Ge(100)-(2×1), with one H on each dimer atom, band of the symmetric N-C stretch of CH3 bonded to N (3 modes per cell) at the reacting site after the step Ge-H* + Hf(NMe2)4 → Ge-Hf(NMe2)3* + HNMe2, 1.3 nm² cell | r2SCAN+rVV10 (remark: the product may have lower forms) | harmonic band position averaged over modes with intensities as weights 958 cm⁻¹ | harmonic wavenumber ν̃ of the deuterated analogue (D instead of H) 830 cm⁻¹
gaseous MoO2HCl, name: chlorohydridodioxomolybdenum | binary-encounter-Bethe (BEB) theory on G0W0 levels//ωB97X-D3(BJ) (remark: not checked against measurements) | total electron ionization cross section at 15 eV 0.806 Å² | total electron ionization cross section at 20 eV 3.25 Å² | total electron ionization cross section at 30 eV 6.65 Å² | total electron ionization cross section at 50 eV 9.66 Å² | total electron ionization cross section at 70 eV 10.6 Å² | total electron ionization cross section at 100 eV 10.6 Å²
polar orthorhombic (Pca21) HfO2 with Sc on 6.25% of the cation sites and compensating vacancies on 1.56% of the O sites, (001)-oriented film at 0% epitaxial strain, biaxial, one Hf30Sc2O63 special quasirandom structure, uniform switching through the Pbcm phase, oxygen ions passing through the cation planes | LDA (remark: the same calculation in r2SCAN+rVV10 missed its lab check; real films switch at far lower fields) | intrinsic coercive field from the maximum slope of the switching path, forward 19.8 MV/cm | backward intrinsic coercive field (maximum-slope estimate from the switching path) 19.8 MV/cm
gas-phase dissociation ScH(iPr)2 → Sc(iPr)2 + H | CCSD(T)//ωB97X-D3(BJ) (remark: not checked against measurements) | bond dissociation energy at 0 K 3.31 eV
an extra W atom in amorphous GeSe, charge +4, Fermi level at mid-gap, mean over cells' lowest sites | PBEsol on r2SCAN geometries (remark: not checked against measurements; a learned potential made the glass) | insertion energy relative to bulk W 2.14 eV | solution energy referenced to the isolated W atom -7.00 eV
In2O3(111) (bixbyite, clean surface), C atom (bonded to 3 H and N; C-N 1.46 Å; one of 5 alike) of intact adsorbed HfCp(NMe2)3, surface coverage 0.56 nm⁻² | PBEsol ΔSCF on r2SCAN+rVV10 geometries (remark: its lab check passed, but had no case like this; at best metastable, as a reacted form is lower) | E_B(C 1s) (adsorbate-free surface E_vac = 0, calibrated to one experimental line) 290.99 eV
Li/Si co-doped zinc-blende AlN (8.33% Li and 16.7% Si, as fractions of cation sites), no applied stress, one SQS realization with cell contents Al36Si8Li4N48 | r2SCAN (remark: not checked against measurements) | a-axis length 4.346 Å
Si0.5Ge0.5(100) passivated with OH on the Si end and H on the Ge end of every dimer, switching sides from one dimer to the next in the row, N atom (bonded to 2 C and Hf, and to Si of the surface) of intact adsorbed Hf(NMe2)4, surface coverage 0.82 nm⁻² | r2SCAN on r2SCAN+rVV10 geometries (remark: one random arrangement of the alloy; at best metastable, as a reacted form is lower) | Q_Bader of N (ground state) -1.45 e | Bader atomic charge q(N) in the core-hole final state, hole charge counted -1.29 e | screening electrons gained by the adsorbate with the core hole (Bader count, which overstates charge transfer) 0.21
reaction Mo(CH2CHCH2)Cp(CO)2* → Mo(cyclo[CCHCHCHCH])(CH2CHCH2)(CO)2* + H* on Mo(321) precovered with 10.8 H per nm², supercell area of 1.67 nm² | r2SCAN+rVV10//rev-vdW-DF2 (remark: the same calculation in rev-vdW-DF2 missed its lab check on clean surfaces' barriers; the barrier may be too high, as the path starts above the reactants' lowest state; the barrier may be too low, as DFT didn't follow the whole path) | transition-state energy relative to the gas-phase reactant -2.54 eV
reaction Ti(N(CH3)2)2Cl* → Ti(N(CH3)2)Cl* + N(CH3)2* on N/Ti-terminated TiN(100) | r2SCAN+rVV10//rev-vdW-DF2 (remark: the same calculation in rev-vdW-DF2 missed its lab check) | forward activation barrier from the adsorbed reactant 1.55 eV
HfZrO4 (space group P-1), Rh on Hf's site, an ordered alloy | DD-RSH-CAM (remark: less sure for a partly filled d or f shell) | (2−/3−) level relative to the valence band maximum 5.12 eV | (2−/3−) level's depth below the conduction band minimum 1.41 eV | (3−/5−) level relative to the valence band maximum 5.99 eV | (3−/5−) level's depth below the conduction band minimum 0.53 eV
bulk SnO2 (P42/mnm) in which I substitutes for 2.08 mol% of the O (dopant density 1.1×10²¹ cm⁻³), neutral-dopant supercell, cell held at the pristine r2SCAN lattice, mirror-only site symmetry, spin-orbit coupling omitted | TASK on r2SCAN geometries (remark: not checked against measurements; another form is close in energy, and other methods may prefer it) | Fermi level referenced to the CBM in the charged, jellium-compensated undoped cell with as many conduction electrons 1.215 eV